Simulation summary

single H atom on free-standing monolayer 1H-WSe2 with two Se vacancies, one per face, as close together as possible
functional: transition-state theory on rev-vdW-DF2 on r2SCAN+rVV10 geometries
remark: not checked against measurements; only between two bound sites, not for getting free; rough, by a factor of ten or more; no tunnelling
log10 of the rate constant in s⁻¹ for crossing the barrier through the sheet from the landing site at 25 °C: 3.7
log10 of the rate constant in s⁻¹ for crossing the barrier through the sheet from the landing site at 400 °C: 9.0

one argon atom on suspended defect-free monolayer 1H-WSe2
functional: transition-state theory on HSE06-D3(BJ) on r2SCAN+rVV10 geometries
remark: not checked against measurements; bonds of the sheet break open; new bonds form within the sheet; assumes that the spin changes freely; rough, by a factor of ten or more; no tunnelling
log10 of the permeation rate per pore in s⁻¹ from the gas at 1 bar and 25 °C: -160.9
log10 of the permeation rate per pore in s⁻¹ from the gas at 1 bar and 400 °C: -68.0

one Se atom on free-standing graphene with a divacancy whose 4 rim atoms each carry one H
functional: transition-state theory on rev-vdW-DF2 on r2SCAN+rVV10 geometries
remark: not checked against measurements; the atom probably desorbs more easily than it passes; rough, by a factor of ten or more; no tunnelling
log10 of the rate constant in s⁻¹ for crossing the barrier through the sheet from the landing site at 25 °C: -21.1
log10 of the rate constant in s⁻¹ for crossing the barrier through the sheet from the landing site at 400 °C: -2.7

one He atom on free-standing monolayer 1H-MoS2 with a vacancy of one Mo and all its six S neighbours
functional: transition-state theory on r2SCAN+rVV10
remark: not checked against measurements; the empty opening is metastable; rough, by a factor of ten or more; no tunnelling
log10 of the permeation rate per pore in s⁻¹ from the gas at 1 bar and 25 °C: 0.1
log10 of the permeation rate prefactor (s⁻¹ per pore, from the gas phase at 1 bar, 25 °C): 7.2
log10 of the permeation rate per pore in s⁻¹ from the gas at 1 bar and 400 °C: 4.2
log10 of the permeation rate prefactor (s⁻¹ per pore, from the gas phase at 1 bar, 400 °C): 7.4